We ran r2SCAN on In5GaAs4N2 (space group P1) (remark: doubtful: it includes the strain energy of another functional's geometry) and found that its mixing energy relative to In5GaAs6 and In5GaN6 in the Cm structure is 91.86 meV/atom.